Calculations on monoclinic Nb3LiO8 [C2/c, monoclinic] with HSE yield a ΔHf of -2.71 eV atom⁻¹. Calculations on orthorhombic ordered WSi1.75Ge0.25 [Imm2, orthorhombic] with vdW-DF3-opt1 yield a ΔHf of -0.28 eV atom⁻¹. With rev-vdW-DF2, we obtain for cubic SrGeF6 [Fm-3m, cubic] a ΔHf of -3.11 eV atom⁻¹. With LDA, we obtain for orthorhombic AlSc3AsS3 [Immm, orthorhombic] a ΔHf of -1.67 eV atom⁻¹. With rev-vdW-DF2, we obtain for rhombohedral PtY2Te [R3m, rhombohedral] a ΔHf of -1.31 eV atom⁻¹. With GGA-PBEsol, we obtain for rhombohedral Ga2Sc2LuN5 [R-3m, rhombohedral] a ΔHf of -1.25 eV atom⁻¹. Calculations on Mg2In3 [R-3m] with GGA-PBEsol yield a ΔHf of -0.08 eV atom⁻¹. Calculations on orthorhombic TaHfB4 [Pmmm, orthorhombic] with r²SCAN yield a ΔHf of -0.88 eV atom⁻¹.